Calculated properties

HSE06 run on intermetallic Ru3CoNi2 [#8] (remark: doubtful: it includes the strain energy of another functional's geometry) finished: E_f = 0.36 eV atom⁻¹